Calculated properties

- Ti [P6<sub>3</sub>/mmc, no. 194], randomly distributed O interstitials, 6.2 defects per 100 lattice sites: DFT-PBEsol typical nearest-neighbour O–O separation 3.34 angstrom, typical separation of O from its nearest Ti neighbour 2.06 angstrom, typical nearest-neighbour Ti–Ti separation 2.82 angstrom
- TaC [Fm-3m, no. 225], randomly distributed substitutional O on C sites, concentration 6% on the carbon sublattice, 2.9 per 100 sites overall: DFT-PBEsol typical nearest-neighbour O–O separation 4.69 angstrom, typical separation of O from its nearest C neighbour 3.09 angstrom, typical separation of O from its nearest Ta neighbour 2.30 angstrom, typical nearest-neighbour C–C separation 3.12 angstrom, typical separation of C from its nearest Ta neighbour 2.20 angstrom, typical nearest-neighbour Ta–Ta separation 3.05 angstrom
- TaN [P-6m2, no. 187], randomly distributed substitutional O on N sites, concentration 24% on the nitrogen sublattice, 11.8 per 100 sites overall: DFT-PBEsol typical nearest-neighbour O–O separation 2.88 angstrom, typical separation of O from its nearest N neighbour 2.88 angstrom, typical separation of O from its nearest Ta neighbour 2.23 angstrom, typical nearest-neighbour N–N separation 2.90 angstrom, typical separation of N from its nearest Ta neighbour 2.20 angstrom, typical nearest-neighbour Ta–Ta separation 2.87 angstrom
- TaSi<sub>2</sub> [P6<sub>2</sub>22, no. 180], randomly distributed O interstitials, 12.2 defects per 100 lattice sites: DFT-PBEsol (remark: the interstitials may not be on their most stable site) typical nearest-neighbour O–O separation 2.50 angstrom, typical separation of O from its nearest Ta neighbour 2.07 angstrom, typical separation of O from its nearest Si neighbour 1.70 angstrom, typical nearest-neighbour Ta–Ta separation 3.19 angstrom, typical separation of Ta from its nearest Si neighbour 2.58 angstrom, typical nearest-neighbour Si–Si separation 2.51 angstrom
- Pd<sub>2</sub>Si [P-62m, no. 189], randomly distributed O interstitials, 5.8 defects per 100 lattice sites: DFT-PBEsol (remark: many defects may have changed form on relaxing; a cell changed shape, which a film might not allow) typical nearest-neighbour O–O separation 4.25 angstrom, typical separation of O from its nearest Si neighbour 1.72 angstrom, typical separation of O from its nearest Pd neighbour 2.27 angstrom, typical nearest-neighbour Si–Si separation 3.33 angstrom, typical separation of Si from its nearest Pd neighbour 2.40 angstrom, typical nearest-neighbour Pd–Pd separation 2.76 angstrom